Calculated properties

Formula & Space group & Theory & Absorption cross section per unit volume of a small sphere in water from 400 to 700 nm [μm²/μm³] & Absorption cross section per unit volume of a small sphere in water from 700 to 1350 nm [μm²/μm³] \\
\hline
Ca3Ga4Ge2 & C2/m & r2SCAN & 11 & 6.0 \\
SrHf3N4 & P63/mmc & r2SCAN & 39 & 7.1 \\
Ta6Mo & R-3m & r2SCAN & 15 & 5.2 \\
Sc3PdPtIn3 & P-6 & r2SCAN & 18 & 4.1 \\